crystal  space group  theory  result
K2PuF7  C2/c  DFT (r2SCAN)  size of the spin moment per plutonium atom with spin-orbit interaction included 2.54 μ_B; net μ_spin (SOC) 2.84 μB per formula unit
Cu2RuGa  P4/mmm  DFT (r2SCAN)  stiffness matrix element C11 227 GPa; stiffness matrix element C12 186 GPa; stiffness matrix element C13 139 GPa; stiffness matrix element C33 251 GPa; stiffness matrix element C44 96.1 GPa; stiffness matrix element C66 137 GPa
PdCuZn6  R-3m  DFT (r2SCAN)  unscreened Drude plasma energy 8.87 eV; minimum unscreened ħω_p over polarizations 8.59 eV; energy of the lowest-lying plasmon 12.78 eV; plasmonic figure of merit −ε′/ε″ at 633 nm 0.23; solar absorptance of an opaque sample 25 %; visible transmittance T_vis at a film thickness of 10 nm 23 %
ScHfPt4Al2  P-6m2  DFT (r2SCAN)  CIELAB lightness 69; redness (a*) 8; b* -1; CIELAB chroma C* 8
Ag5AuF8  I-4  DFT (r2SCAN)  ΔE(VB1–VB2) 0.30 eV
C24H22Cl2N4O6  P-1  hybrid DFT (HSE06)  calculated lowest direct bandgap 2.41 eV; calculated E_gap with SO coupling 2.40 eV
CaIr4P3  P4/mmm  DFT (r2SCAN)  unscreened Drude plasma energy 3.87 eV; minimum unscreened ħω_p over polarizations 3.42 eV; energy of the lowest-lying plasmon 21.54 eV; solar absorptance of an opaque sample 49 %; visible transmittance T_vis at a film thickness of 10 nm 22 %; width of the hyperbolic region 0.00 eV
Ta3Nb3Rh2  R32  DFT (r2SCAN)  DOS at the Fermi level 0.45 per eV per atom
HfCo4Al8  I4/mmm  DFT (r2SCAN)  unscreened Drude plasma energy 3.32 eV; minimum unscreened ħω_p over polarizations 3.09 eV; energy of the lowest-lying plasmon 18.78 eV; plasmonic figure of merit −ε′/ε″ at 633 nm 0.02; solar absorptance of an opaque sample 43 %; visible transmittance T_vis at a film thickness of 10 nm 36 %
TaNi4Cu  F-43m  DFT (r2SCAN)  450 nm reflectance 54 %; 550 nm reflectance 55 %; 633 nm reflectance 65 %; 650 nm reflectance 66 %
stibnite-type bismuth(III) sulfide  -  r2SCAN+rVV10  stiffness matrix element C44 33.7 GPa; stiffness matrix element C55 23.8 GPa; stiffness matrix element C66 7.2 GPa
Zr2CoH5  P4/ncc  DFT (r2SCAN)  magnetization M 0.2 Bohr magnetons per atom